TaNbN in P4/nmm, no. 129, (100)-oriented surface, thickness t = 7.9 Å by PBE => surface energy 2.38 J/m2
Ag<sub>2</sub>CoSn in F-43m, no. 216, (110)-oriented surface, thickness t = 6.7 Å by PET-OMat-S (machine-learned potential) => surface energy 0.72 J/m2
NbMo<sub>5</sub> in Cmmm, no. 65, (010)-oriented surface, thickness t = 20.0 Å by PET-OMAD-S (machine-learned potential) => surface energy 3.04 J/m2
InS in Pnnm, no. 58, (010)-oriented surface, thickness t = 16.0 Å by MACE-MPA-0 (machine-learned potential) => surface energy 0.64 J/m2
AlInGa4P4As2 in Cm, (010) surface, 5.9 Å film by PBE (remark: doubtful: it includes the strain energy of another functional's geometry) => surface energy 0.76 J/m2
WMn in Cmm2, no. 35, (010)-oriented surface, thickness t = 8.5 Å by MACE-MPA-0 (machine-learned potential) => surface energy 2.60 J/m2
zabuyelite (Li<sub>2</sub>CO<sub>3</sub>) in C2/c, no. 15, (001)-oriented surface, thickness t = 11.2 Å by optB88-vdW (remark: doubtful: it includes the strain energy of another functional's geometry) => surface energy 0.41 J/m2
wurtzite AlAs, (11-20)-oriented surface, thickness t = 10.1 Å by PET-MAD-S 1.6 (machine-learned potential) => surface energy 0.77 J/m2